DFT results

MgYAg [P31m], Zr substituting for Y, 1 in 9
functional: vdW-DF2
density of electronic states g(E) within roughly 0.4 eV on either side of the Fermi level: 0.894 states/eV per atom

YAg4In [F-43m, cubic], neutral In vacancy defect, calculated in a cell of 24 atoms
functional: SCAN
remark: doubtful
density of electronic states g(E) within roughly 0.4 eV on either side of the Fermi level: 0.353 states/eV per atom

In2S3 [R-3c], (0001) surface, 5.9 Å film
functional: HSE06+D3(BJ)
calculated VBM–CBM gap: 2.36 eV
lab value: bulk In2S3 (β, I41/amd): band gap = 2.1 eV (indirect)

Ru2CuAl6 [C2/m, monoclinic], (100) surface, thickness t = 16.7 Å
functional: r2SCAN
work function Φ: 3.99 eV

GaF3 [R-3c, rhombohedral], substitutional Hg on the Ga site, 1 of 8 replaced
functional: PBEsol
net spin magnetic moment per cell: 0.999 μ_B
maximum local spin moment: 0.304 μ_B

ScAuGe [P4/nmm, tetragonal]
functional: PBE
cell length a: 4.739 Å
unit cell dimension c: 5.910 Å
density: 7.871 g/cm3
mean nearest-neighbour (NN) spacing: 2.783 Å
shortest interatomic distance d_min: 2.764 Å

Sc2AsPO8 [I-4m2, tetragonal]
functional: PBE
calculated largest energy gap near the Fermi level: 4.078 eV
calculated E_gap (HOMO-LUMO): 4.078 eV

K3TaNb2O9 [Cmmm, orthorhombic]
functional: PBE
calculated VBM–CBM gap: 1.67 eV